Li2PbGeS3Se (Cmc21), Cm order with 39% unlike pairs / PET-OMat-S (machine-learned potential) / average volume per atom: 22.1 Å3/atom
PbTaNO2 (P4mm) / r²SCAN / formation energy from the elements: -1.76 eV per atom